DFT results

When orthorhombic ordered Cs0.75Rb0.25HPo in No. 44 is calculated with r²SCAN, the crystallographic density Dx is 4.981 g/cm³, the mean nearest-neighbour distance is 2.416 Å, the lattice parameter along the a axis is 6.275 Å, the unit-cell parameter b is 13.00 Å, the c lattice constant is 10.82 Å and the average distance between Rb and its 4 nearest neighbours is 3.245 Å.
We ran r²SCAN on trigonal K3Ta2AsO9 in No. 164 and found that its crystallographic density Dx is 6.553 g/cm³, its mean nearest-neighbour distance is 2.078 Å, its lattice parameter along the a axis is 5.504 Å, its c lattice constant is 6.744 Å and its ⟨d⟩ from the As site to its 6 NNs is 1.858 Å.
We ran r²SCAN on CrAl3 in I4/mmm (remark: not the ground state) and found that its crystallographic density Dx is 3.797 g/cm³, its mean nearest-neighbour distance is 2.687 Å, its lattice parameter along the a axis is 3.800 Å, its c lattice constant is 8.054 Å and its ⟨d⟩ from the Cr site to its 12 NNs is 2.741 Å.
When Ti6FeRuRh4 in I4/mmm is calculated with r²SCAN, the crystallographic density Dx is 8.247 g/cm³, the mean nearest-neighbour distance is 2.636 Å, the lattice parameter along the a axis is 4.205 Å, the c lattice constant is 19.49 Å, the average distance between Fe and its 8 nearest neighbours is 2.597 Å and the average distance between Ru and its 8 nearest neighbours is 2.597 Å.
We ran r²SCAN on rhombohedral potassium hexafluoroiodate in No. 148 and found that its crystallographic density Dx is 3.724 g/cm³, its mean nearest-neighbour distance is 2.106 Å, its lattice parameter along the a axis is 7.552 Å, its c lattice constant is 7.582 Å and its ⟨d⟩ from the K site to its 12 NNs is 2.945 Å.
When LiAs3 in C2/m is calculated with r²SCAN, the crystallographic density Dx is 4.833 g/cm³, the mean nearest-neighbour distance is 2.576 Å, the lattice parameter along the a axis is 6.097 Å, the unit-cell parameter b is 4.979 Å, the c lattice constant is 5.865 Å and the lattice angle β of the conventional cell is 116.6 °.
When FeNi2Te4 in C2/m is calculated with r²SCAN, the crystallographic density Dx is 8.132 g/cm³, the mean nearest-neighbour distance is 2.562 Å, the lattice parameter along the a axis is 12.48 Å, the unit-cell parameter b is 3.897 Å, the c lattice constant is 6.638 Å and the lattice angle β of the conventional cell is 120.1 °.
When trigonal ZrV2S3Se3 in No. 156 is calculated with r2SCAN+D3(BJ), the crystallographic density Dx is 4.776 g/cm³, the mean nearest-neighbour distance is 2.492 Å, the lattice parameter along the a axis is 3.483 Å, the c lattice constant is 17.41 Å and the ⟨d⟩ from the V site to its 6 NNs is 2.434 Å.